* ZrO$_2$ on Al$_2$O$_3$ (both amorphous), O atom (bonded to 3 Al at 1.77 to 1.85 Å; 2.4 Å from the defect's centre; 3.7 Å into the amorphous Al2O3 from the interface) at an O vacancy (charge 0; 3.1 Å into the amorphous Al2O3 from the interface) in a stack: r2SCAN ΔSCF on HSE06 geometries (remark: atoms' shifts narrowly missed their lab check; one small model of the interface; includes a wider rearrangement of the stack) XPS binding-energy shift of O 1s from the same atom's defect-free value 0.02 eV
* *C$_2$H$_6$ → *C$_2$H$_5$ + *H on the Hf/N-terminated HfN(100) facet: optB88-vdW//rev-vdW-DF2 (remark: not checked against measurements; the program warned about an electronic state) reaction energy at infinite separation of the adsorbed species -0.30 eV
* gaseous BBr3(SMe2), name: tribromo(dimethyl sulfide)boron: ωB97X-D3(BJ) r(B-Br) (center to ligand) 1.982 Å, r(B-S) 1.957 Å, Br-B-Br bond angle 113 °, smallest ∠(Br–B–S) 103 °, maximum bond angle θ(Br-B-S) 110 °
* the aqueous cleavage of the Si-Ge bond of Si(GeH3)(OH)2-GeH3 (a cluster model of SiGe) by HF2⁻, no further explicit waters, etchant at 1 mol/L, associative path: r2SCAN-D4/SMD//B3LYP-D4 (remark: this method missed its lab check; with so few waters the separated reactants lie too high, so the etchant seems too reactive) G$_{rel}$ of the product complex (25 °C, reference: infinitely separated reactants) -93.5 kJ mol⁻¹